Compound; Space group; Case; Functional; Remark; Result
surface reaction CH₃C(C)CCH₂_ads → CH₃C(C)CCH_ads + H_ads on single-crystal Ru(0001); -; -; harmonic transition-state theory on rev-vdW-DF2; this method missed its lab check on barriers; "log10 k_fwd (s⁻¹) at 200 °C 10.3; log10 k_fwd (s⁻¹) at 300 °C 10.9; log10 k_fwd (s⁻¹) at 400 °C 11.2; log10 of the reverse rate coefficient in s⁻¹ per surface site at 300 °C, for unit coverages of the reacting species 6.9"
amorphous InGaZnO₄ cooled from the melt at 270 K/ps; -; "O atom (bonded to 2 Ga and 2 Zn; to 2 Ga and 1 Zn without the defect; 2.74 Å from the defect) at interstitial H (charge -1; as H on metal; nearest metals Ga at 1.6 Å, Zn at 3.0 Å, In at 3.0 Å, Zn at 3.1 Å and Ga at 3.2 Å)"; LAK on r2SCAN geometries; "such values missed their lab check; a learned potential made the glass; usually not the lowest form at this charge; includes a lasting rearrangement of the glass"; ¹⁷O quadrupole coupling C_Q (eQV_zz/h) -2.85 MHz
rutile SnO₂; P4₂/mnm, no. 136; Al atom occupying a Sn lattice site (Al_Sn), charge +1, spin 1, about C1 symmetry, nucleus: O with 1 Al at 2.09 Å and 2 Sn at 2.21 to 2.23 Å, with the most spin, mean of 2 alike; PBEsol on HSE06 geometries; not a gapped ground state in this method; "¹⁷O Fermi contact term -10.8 MHz; anisotropic ¹⁷O hyperfine coupling constant b (A∥ = a + 2b) -36.1 MHz; ¹⁷O quadrupole coupling constant -4.15 MHz; atomic spin population (Voronoi partitioning) 0.535 electrons"
Al₂SiO₅ in non-crystalline form; -; reaction Si-O + NH3 → Si-NH2 + H-O of one molecule with one Si-O bond, at one 1.61 Å bond picked as typical, with the attacked Si bonded to 4 O, and the leaving O to 1 Si and 1 Al at an angle of 150° to the bond; r2SCAN+rVV10; "this method missed its lab check on reaction energies; a learned potential made the glass; other bonds change too; the search is unsure in glasses with a metal; the attacked bond doesn't fully break"; "reaction free energy (25 °C, 1 bar of each gas) 2.11 eV; reaction free energy (400 °C, 1 bar of each gas) 2.79 eV; reaction free energy (900 °C, 1 bar of each gas) 3.66 eV"
2H-MoSe₂; P6₃/mmc, no. 194; Al atom occupying a Mo lattice site (Al_Mo); DFT-HSE06; -; "nearest-neighbor Al-Se distance (charge state 0) 2.52 Å; magnitude of the Al displacement from its lattice site for defect charge 0 0.04 Å; nearest-neighbor Al-Se distance (charge state -1) 2.52 Å; magnitude of the Al displacement from its lattice site for defect charge -1 0.04 Å; nearest-neighbor Al-Se distance (charge state -2) 2.49 Å; magnitude of the Al displacement from its lattice site for defect charge -2 0.05 Å"
Al8Mo3; C2/m; Mo on Al's site paired with one Al vacancy, cell with β = 101°; DFT-r2SCAN; "not checked against measurements; a lower path may exist; uses lower magnetic states in which it wasn't relaxed; the path runs obliquely to this direction"; "activation volume of migration along the c axis 3.8 Å^3; Vineyard attempt frequency along c 450 THz; magnitude of the imaginary frequency at the saddle point along c 4.0 THz"
NiSi2; Fm-3m; free-standing 0.93 nm thick (111) film, 9 atomic layers, both faces Si-terminated and cut 0.78 Å above the next Ni layer, 300 K, current along [10-1]; RPBE on rescaled r2SCAN geometries; not checked against measurements; "ballistic-limit G/W (chemical potential shift Δμ = -0.2 eV) 5.27 G₀/nm; ballistic-limit G/W (chemical potential shift Δμ = -0.1 eV) 5.51 G₀/nm; ballistic-limit G/W (chemical potential shift Δμ = +0.1 eV) 9.69 G₀/nm; ballistic-limit G/W (chemical potential shift Δμ = +0.2 eV) 9.65 G₀/nm"
monoclinic Ga₂O₃; -; O vacancy, threefold (two tetrahedral Ga neighbors) O site, neutral, 1e20 defects/cm³, averaged over directions; r2SCAN + T-matrix and Boltzmann transport; "this method missed its lab check; a lower structure may have been missed; this charge state may not be the stable one"; "kL (T = 200 K) 26.6 W/m-K; kL (T = 400 K) 12.3 W/m-K; kL (T = 600 K) 8.14 W/m-K"
Ir; Fm3̄m, no. 225; substrate-free layer, 1.11 nm thick, parallel to the (111) plane, 5 atomic layers, with 7.8 H atoms/nm² adsorbed in an ordered layer on the top face; RPBE on rescaled r2SCAN geometries; this method missed its lab check on elements' work functions; work function Φ averaged over both faces 5.38 eV
neutral complex [Si(C₆H₅O₂)(OH)₃] in water; -; "tetrahedral, singlet, ligand bound by 1 phenolic O, protonated at phenolic O; ligand, in any protonation state: catecholate"; B3LYP-D4/C-PCM with no outer waters; -; "O-H bond distance (most positive H) 0.970 Å; ZPE correction 372.4 kJ/mol; CN_Si 4"
gaseous SiF2(OAc); -; name: (acetato)difluorosilicon; ωB97M-V//ωB97X-D3(BJ); not checked against measurements; adiabatic ionisation energy 6.31 eV
MeOH adsorbed on Si(100)-(2×1), with one OH and one H on each dimer, and every OH on the same side of the row; -; coverage 0.85 per nm², intact; r2SCAN+rVV10; -; "adsorbate charge state from Bader charge analysis (net charge, electron gain negative) 0.01 e; ΔE_vac on adsorption 0.15 eV"
β-Si₃N₄(0001) slab carrying 6.0 OH and 6.0 NH surface groups per nm²; -; "reaction Hacac → acac* + H* (by O-H scission, opening one of the surface's Si-N bonds; Hacac = acetylacetone (enol)), 1.50 nm² cell, gas at 10 Pa"; transition-state theory on optB88-vdW//r2SCAN+rVV10; "r2SCAN+rVV10 missed its lab check on sticking probabilities; the slab has a lower form; with estimated vibrations"; base-10 logarithm of the unimolecular rate constant from the adsorbed state in s⁻¹ at 250 °C -7.1
the reaction Cu(iPr-amd)* → Cu(CH3CH(CH2)NC(CH3)NCH(CH3)CH3)* + H* on Al-terminated θ-CuAl2(001) precovered with 3.8 CH3 per nm²; -; 1.83 nm² cell, iPr-amd: N,N'-diisopropylacetamidinate; optB88-vdW//rev-vdW-DF2; "the same calculation in rev-vdW-DF2 missed its lab check on clean surfaces' barriers; the surface itself rearranges; the search may have missed a lower arrangement of the layer"; "transition-state energy relative to the gas-phase reactant -2.82 eV; transition-state energy relative to that on the clean surface, both referenced to the gas phase 0.10 eV"
the gas-phase dissociative ionization e⁻ + PHEt → PEt⁺ + H + 2 e⁻; -; -; B2GP-PLYP-D3(BJ)//ωB97X-D3(BJ); not checked against measurements; 0 K thermochemical limit for the reaction 11.27 eV
VCl₅; P1̄, no. 2; -; r2SCAN+rVV10//rev-vdW-DF2; "not checked against measurements; has imaginary modes"; "harmonic formation free energy at 200 °C relative to solid V and gaseous Cl₂ at 1 bar -0.948 eV atom⁻¹; harmonic formation free energy at 300 °C relative to solid V and gaseous Cl₂ at 1 bar -0.884 eV atom⁻¹; harmonic formation free energy at 400 °C relative to solid V and gaseous Cl₂ at 1 bar -0.822 eV atom⁻¹"
gas-phase reaction IrO₃⁻ → IrO₂ + O⁻; -; -; ωB97M-V//ωB97X-D3(BJ); not checked against measurements; E_diss at 0 K 5.96 eV
reaction 2 Ir(Me-amd)(CO)2(g) + 11 AlH3(N(CH3)3)(g) → Ir2Al9(s) + 2 AlH2(Me-amd)(g) + 11 N(CH3)3(g) + 4 CO(g) + 29/2 H2(g); -; Me-amd: N,N'-dimethylacetamidinate; CCSD(T) with measured sublimation enthalpies and rev-vdW-DF2's formation energy of the solid; -; reaction enthalpy at 298 K -4.31 eV
gas-phase dissociative electron attachment e⁻ + SnCl3(NMe2) → SnCl3⁻ + NMe2; -; -; B2GP-PLYP-D3(BJ)//ωB97X-D3(BJ); not checked against measurements; 0 K thermochemical limit for the reaction -1.59 eV
Co (0001), bare; -; "reaction Hf(NMe2)4 → C8H23HfN4* + H* (by C-H scission; Hf(NMe2)4 = tetrakis(dimethylamido)hafnium) at a full inhibitor layer of acetic acid (bound by AcOH → C2H3O2* + ½ H2; 6.8 per nm²), 1.47 nm² cell, gas at 10 Pa"; transition-state theory on rev-vdW-DF2//r2SCAN+rVV10; "not checked against measurements; a product has no bond to the surface, and might desorb; assumes that the H is carried off; the inhibitors move aside, over an unknown barrier; with estimated vibrations"; "base-10 logarithm of the per-site net rate in s⁻¹ at 150 °C, assuming no competing reactions -22.9; base-10 logarithm of the per-site net rate in s⁻¹ at 250 °C, assuming no competing reactions -19.6; base-10 logarithm of the per-site net rate in s⁻¹ at 350 °C, assuming no competing reactions -17.3"
process e⁻ + IrCl(PF₃)₂ → IrCl(PF₃)⁻ + PF₃ (DEA, gas phase); -; -; B2GP-PLYP-D3(BJ)//ωB97X-D3(BJ); "not checked against measurements; includes a large, rough spin-orbit shift"; 0 K thermochemical limit for the reaction -0.66 eV
gas-phase fragmentation of the SiF₃O⁻ anion to SiOF₂⁻ and atomic fluorine; -; -; ωB97M-V//ωB97X-D3(BJ); not checked against measurements; E_diss at 0 K 7.11 eV
CoSi; P2₁3, no. 198; substrate-free layer, 1.1 nm thick, parallel to the (100) plane, 20 atomic layers, both faces Co/Si-terminated and cut 0.87 Å above the next Co/Si layer, with 5.2 O atoms/nm² adsorbed in an ordered layer on the top face, 300 K, current along the more conductive in-plane <100> axis; DFT-r2SCAN; "not checked against measurements; magnetic here, unlike the bulk, perhaps spuriously"; "width-normalized ballistic conductance 2.90 G₀/nm; G_ballistic/A 0.205 ×10¹⁵ S/m²; ratio of ballistic conductance per cross-sectional area to that of the bulk 3.13; electrical conductivity normalized to the bulk value for the same constant relaxation time 3.60; majority-spin ballistic conductance fraction G_maj/(G_maj + G_min) 58 %"
CH3NCH2 adsorbed on Si-terminated CoSi2(111); -; -; RPBE//rev-vdW-DF2; the same calculation in rev-vdW-DF2 missed its lab check; "adsorption energy, with more negative values meaning stronger binding -0.54 eV; ΔE_form with CH₄, NH₃ and H₂ gases as the energy reference 2.78 eV"